Crystal & Space group & Theory & Interband ε$_2$ at 3 eV & Interband ε$_2$ at 5 eV \\
\hline
orthorhombic Ba$_3$In$_8$Ge$_3$ & Immm & r2SCAN meta-GGA & 12 & 4.3 \\